Simulation summary

Q: What does TASK on r2SCAN+rVV10 geometries give for vanadium-doped 2H-WSe₂ (P63/mmc) at a doping level of 3.2×10²⁰ atoms/cm³ (2% W-site substitution) (layered bulk, periodic dopants (q = 0), undoped r2SCAN+rVV10 cell, w/o SOC) (remark: not checked against measurements; the sampled k-points may miss some valleys)?
A: The E_VBM − E_F is 0.172 eV and the distance of the Fermi level below the bottom of the conduction band is 1.525 eV.

Task: estimate the r2SCAN+rVV10 result for InCp adsorbed on hydroxylated wurtzite ZnO(10-10), with 3.0 terminal OH, 3.0 bridging OH and 3.0 H2O per nm² (coverage 0.75 per nm², intact).
Answer: total Bader charge summed over the adsorbate atoms, net of nuclear charge 0.03 e and ΔE_vac on adsorption -0.28 eV

Q: What does HSE06 on r2SCAN geometries give for an O atom (bonded to 2 Ga and 1 Zn; 2.85 Å from the defect) at an O vacancy holding one H (charge -1; as H on metal; the missing O was bonded to 2 Ga and 1 Zn; nearest metals Ga at 2.0 Å, Ga at 2.2 Å, In at 2.6 Å, Zn at 2.6 Å and Ga at 3.3 Å) in low-density a-InGaZnO₄ (ρ = 5.24 g/cm³) (remark: such values missed their lab check; a learned potential made the glass; it may ionize in a larger cell; metals trap two of the electrons, and in HSE06 such forms are almost never as stable as charge +1)?
A: The electric quadrupole coupling constant C_Q of the O-17 nucleus is -4.99 MHz.

Q: What does PBEsol on rescaled r2SCAN geometries give for one O atom captured by the Al monovacancy in TiAl (P4/mmm, No. 123) (O with 1 Al and 4 Ti neighbors, one Ti leaving its site to form the antisite Ti_Al) (remark: not checked against measurements; run without spin, though r2SCAN would give the crystal moments)?
A: The binding energy E_b between the vacancy and the O interstitial (zero-point vibrations omitted, positive if binding is favourable) is 1.39 eV and the zero-point-corrected vacancy binding energy E_bind of interstitial O (ZPE from r2SCAN, positive when binding is favorable) is 1.40 eV.

Q: What does r2SCAN+rVV10 give for lone tungsten adatom on suspended monolayer graphene with a subnanometre one-ring pore (six C atoms removed) whose 6 edge atoms are each capped by one hydrogen atom (adatom at its adsorption site, supercell with 72 sheet atoms)?
A: The work function of the atom-bearing side is 4.18 eV.

Task: estimate the rev-vdW-DF2 result for SiCl₂N(C(CH₃)(NCH₃))(CH₃)/δ-Ni₂Si(100) (Ni-terminated, cell axes b < a < c) (remark: this method missed its lab check).
Answer: formation energy against CH₄(g), NH₃(g), SiH₄(g), HCl(g) and H₂(g) -0.12 eV

Task: estimate the RPBE on r2SCAN geometries result for Rh substituting for Ta in amorphous Ir₄₅Ta₅₅ (averaged over the different sites) (remark: not checked against measurements; a learned potential made the glass; only 2 sites gave a value).
Answer: E_f of the substitutional defect relative to bulk Rh and bulk Ta -0.38 eV

Task: estimate the DFT-r2SCAN result for a Ga atom (bonded to 5 O at 1.87 to 1.96 Å) in a-In-Ga-O (cation ratio In:Ga = 2:1) (quenched structure 1, no defects) (remark: such values missed their lab check; a learned potential made the glass).
Answer: ⁷¹Ga C_Q 12.2 MHz and EFG asymmetry parameter η 0.38

Q: What does r2SCAN+rVV10 give for (cyclopentadienyl)trimethoxohafnium adsorbed on a full inhibitor layer of acetic acid (bound by AcOH → C2H3O2* + ½ H2; 7.4 per nm²) on clean W(110) surface (1.48 nm² supercell) (remark: not checked against measurements)?
A: The molecular adsorption energy (negative if bound) is -0.58 eV.

Q: What does CCSD(T)//PBE0-D3(BJ) give for the gas-phase reaction AsH2(NHMe) → AsH3 + HN=CH2 (remark: not checked against measurements)?
A: The single-step barrier height in enthalpy at 298 K is 261.7 kJ mol⁻¹.

Task: estimate the ωB97M-V/C-PCM//B3LYP-D4 result for the aqueous cleavage of the B-O bond of B(OH)2-OSi(OH)3 (a cluster model of borosilicate glass) by HF2⁻ with NH4⁺ (3 further explicit waters, etchant at 1 mol/L, its parts already together, associative path) (remark: this method missed its lab check; the change with temperature is unreliable).
Answer: log10 of the Eyring rate constant per bond (s⁻¹) at 80 °C and 1 M preassociated etchant 4.3

Task: estimate the HSE06-D3(BJ)//r2SCAN+rVV10 result for the reaction H* + H* → H2(g) (recombinative desorption) at the two atoms of the upper terrace's last dimer (Si-H and Si-H) on stepped Si(001)-(2×1) (rebonded SB steps, otherwise clean) (4.73 nm² surface cell) (remark: not checked against measurements; other bonds change too; the steps were kept buckled, though a level form with spins is lower in some methods).
Answer: reaction energy to the separated products 2.00 eV and energy cost of desorbing the gaseous product from the surface 0.08 eV

Task: estimate the RPBE result for the Σ3 (111̄)/(1̄1̄5) asymmetric tilt grain boundary about [11̄0] in NiAl (CsCl structure) (remark: not checked against measurements).
Answer: interfacial work of separation 3.23 J m-2

Task: estimate the DFT-r2SCAN result for off-center Cl on Pd's site in Pd2Al3 (P-3m1).
Answer: defect relaxation volume (180-site supercell) 11.3 Å³, d_min(defect–Al) 2.16 angstrom, distance of the Cl defect atom from the centre of its site 0.73 angstrom and Q_Bader(Cl), defect atom -1.08 e

Task: estimate the ωB97X-D3(BJ) result for gaseous MoCp2(OH)2 (name: bis(cyclopentadienyl)dihydroxomolybdenum).
Answer: maximum Cp–Mo–O angle 107 deg and O–Mo–O angle 75 deg

Q: What does ωB97M-V/SMD//B3LYP-D4 with 12 explicit outer waters give for [Cu(C₅H₇O₂)(H₂O)] in aqueous solution (T-shaped, singlet, ligand bound by 2 carbonyl O; ligand, in any protonation state: acetylacetonate)?
A: The total intrinsic atomic orbital (IAO) charge on the outer waters is -0.07 e.